Calculated properties

formula	symmetry	system	functional	formation energy [eV]
WMoS4	P-6m2, #187	neutral molybdenum vacancy, +3% biaxial (0001) strain, 24-atom supercell, elemental reference states	PBE+D3(BJ)	6.77